Simulation summary

* Mo(110) (clean surface), TaCl5 adsorbed, A = 1.12 nm², P = 10 Pa: transition-state theory on optB88-vdW//r²SCAN+rVV10 (remark: not checked against measurements) log10 θ_mol,eq (fractional, non-reactive) at 250 °C 0.0
* GaN(0001), with three F for every four top Ga atoms, etch step *GaF2 + *N + HF(g) + H2O(g) → *GaF2-F + *N-H + H2O(g) (HF splitting its H-F bond over GaF2 and N, with H2O as the proton's relay), 1.05 nm² surface cell: RPBE//r²SCAN+rVV10 (remark: not checked against measurements; the polar slab has an unscreened field) combined adsorption energy of the two reactant molecules before reaction (negative = exothermic) -1.88 eV
* L10 TiAl(101) / 7 atomic planes of Ta-terminated rock-salt TaN(111) / L10 TiAl(101) junction, bottom-to-top order, 8:13:8 commensurate interface supercell (surface cells per layer), max. strain 1.2%, layer-to-layer twist of close-packed rows 14°, then 14°, top and bottom electrodes aligned: r²SCAN + Landauer transport (remark: this method missed its lab check on sharp joins of pure metals; an idealized interface; may not be converged; its magnetic state is unsure; a lower electronic state may exist) areal resistance 4.79 fΩ m², mean electron reflectivity (incidence from the lower TiAl) 77.8 %, mean electron reflection probability for incidence from the upper TiAl 61.6 %, Landauer G/A 0.1456 ×10¹⁵ S/m²
* a 3-atom Ni cluster on bare TiN(111), ending in Ti, lowest form found, unreacted with the surface: r²SCAN+rVV10 (remark: this method missed its lab check; the program warned about an electronic state; the slab's magnetism may be an artefact) binding energy per atom relative to isolated adatoms (positive = bound) 0.24 eV, ΔE for detaching one adatom to infinite separation on the surface 0.48 eV, per-atom energy with the bulk metal as zero 0.11 eV, energy released per atom on forming the adsorbed cluster from free gas-phase atoms (positive if exothermic) 4.74 eV